crystal & space group & system & method & remark & result \\
\hline
Ti2MoAl8Ni & No. 156 & - & optB88-vdW & doubtful: it includes the strain energy of another functional's geometry & enthalpy of formation -0.27 eV per atom \\
Hf3ZrSe5Te3 & No. 1 & Ti-for-Hf substitution (TiHf) (next to 4 Se and 2 Te), 1 in 6 & SevenNet-l3i5+D3(BJ) (machine-learned potential) & - & substitution energy E_sub 0.75 eV \\